compound; space group; case; method; energy difference ΔE with respect to the unstrained lattice [meV atom⁻¹]; half-trace of the in-plane stress tensor (compression negative) [GPa]
Mo6PbSe4S4; P-1; +1% biaxial strain in the (001) plane, other dimensions held; GFN1-xTB (tight binding); 2.182; 1.426
trigonal TaNbC; P3m1, trigonal; (11-20) in-plane biaxial strain of +1.5%; SevenNet-l3i5 (machine-learned potential); 8.144; 6.027